Computed values

crystal & space group & case & theory & result \\
\hline
Mg₄Hf₂Zr₂Cu₃AgIn₄ & Cmm2, no. 35 & - & r2SCAN & calculated density 7.547 g/cm3; avg. NN distance rNN 2.882 Å; a 9.543 Å; lattice parameter b 9.549 Å; cell parameter along the c axis 6.734 Å; avg. distance from Hf to its 14 NNs 3.098 Å \\
In₄Al₂N₅As & Cm, no. 8 & neutral N vacancy defect (VN) (next to 1 Al), 36 atoms per supercell & PBEsol & DOS within ~0.4 eV of EF 0.144 states/eV per atom \\